Simulation summary

CdZnSr₄P₂As₂ in #6 by DFT (r2SCAN) (remark: doubtful: the cell and its end members may not have kept one structure) -> E_mix (ref. Sr₂ZnPAs and Sr₂CdPAs, both P21/m) 15.29 meV atom⁻¹